[rSCAN] CsCl-type ScAg: electronic density of states near the Fermi level (within about 0.2 eV) = 0.719 states/eV per atom, average Fermi velocity = 5.167 10⁵ m/s
[DFT (LDA)] Ti2NbCN2 [I4/mmm, #139], using the Ti2VCN2 cell parameters: electronic density of states near the Fermi level (within about 0.2 eV) = 0.301 states/eV per atom
[PW91] TaAl [P4/mmm]: electronic density of states near the Fermi level (within about 0.2 eV) = 0.348 states/eV per atom, average Fermi velocity = 5.439 10⁵ m/s
[DFT-PBE] breithauptite (nickel monoantimonide) [P6_3/mmc, #194]: electronic density of states near the Fermi level (within about 0.2 eV) = 0.572 states/eV per atom, average Fermi velocity = 6.131 10⁵ m/s
[PW91] intermetallic AgAu2 [I4/mcm, #140]: electronic density of states near the Fermi level (within about 0.2 eV) = 0.298 states/eV per atom
[DFT (r2SCAN)] WAlC2 (tungsten aluminum carbide) [P3m1, #156]: electronic density of states near the Fermi level (within about 0.2 eV) = 0.419 states/eV per atom, average Fermi velocity = 3.201 10⁵ m/s, free-carrier plasma energy averaged over all directions = 3.382 eV, intraband plasma energy for polarisation parallel to the basal plane = 3.283 eV, Drude plasma energy ħω_p along the c axis = 3.574 eV, orientationally averaged ρλ figure of merit = 15.84 10⁻¹⁶ Ω m²
[DFT-PBE] shandite Rh3Sn2S2 [R-3m, #166]: electronic density of states near the Fermi level (within about 0.2 eV) = 0.617 states/eV per atom
[DFT (LDA)] LiNiBC [P4/nmm, #129]: electronic density of states near the Fermi level (within about 0.2 eV) = 0.589 states/eV per atom
[DFT-PBEsol] C15 ZrZn2, -3% axial strain in the [001] direction: electronic density of states near the Fermi level (within about 0.2 eV) = 1.203 states/eV per atom, free-carrier plasma energy averaged over all directions = 3.754 eV, intraband plasma energy for polarisation parallel to the basal plane = 3.765 eV, Drude plasma energy ħω_p along the c axis = 3.730 eV, orientationally averaged ρλ figure of merit = 9.677 10⁻¹⁶ Ω m², ρ_0λ within the basal plane = 9.578 10⁻¹⁶ Ω m²
[DFT-PBE] ordered IrGe0.5Si0.5 [Fm-3m, #225]: electronic density of states near the Fermi level (within about 0.2 eV) = 1.160 states/eV per atom, average Fermi velocity = 3.194 10⁵ m/s, largest atomic spin magnetic moment = 0.000 μ_B
[DFT-PBE] Ta3HfC4 (tantalum hafnium carbide) [Pm-3m, #221], using the Ta3TiC4 cell parameters (remark: doubtful): electronic density of states near the Fermi level (within about 0.2 eV) = 0.274 states/eV per atom
[revPBE] Ba2N [R-3m], -1.2% biaxial strain in the (0001) plane: electronic density of states near the Fermi level (within about 0.2 eV) = 0.612 states/eV per atom, average Fermi velocity = 2.837 10⁵ m/s
[RPBE] Pb2Si (lead silicide) [Fm-3m, #225]: electronic density of states near the Fermi level (within about 0.2 eV) = 0.392 states/eV per atom, average Fermi velocity = 6.983 10⁵ m/s
[DFT (r2SCAN)] LaAuGe [P63mc], -1.5% biaxial strain in the (0001) plane (remark: doubtful): electronic density of states near the Fermi level (within about 0.2 eV) = 0.286 states/eV per atom
[LAK] TiAg3 [P4/mmm]: electronic density of states near the Fermi level (within about 0.2 eV) = 0.753 states/eV per atom, average Fermi velocity = 4.081 10⁵ m/s
[DFT (r2SCAN)] hcp elemental cadmium, P = 3 GPa: electronic density of states near the Fermi level (within about 0.2 eV) = 0.200 states/eV per atom, average Fermi velocity = 15.11 10⁵ m/s